Simulation summary

Within rev-vdW-DF2, the band of the bend of OH bonded to two Hf (the 3rd highest in wavenumber of 5 such; one mode per cell) at the reacting site after the step O-H* + HfCl4 → O-HfCl3* + HCl on hydroxylated monoclinic HfO2(-111), with 2.3 terminal OH and 2.3 bridging OH per nm² (1.3 nm² cell) (remark: such values missed their lab check in r2SCAN+rVV10; the product may have lower forms) is found to have a harmonic wavenumber of 763 cm-1.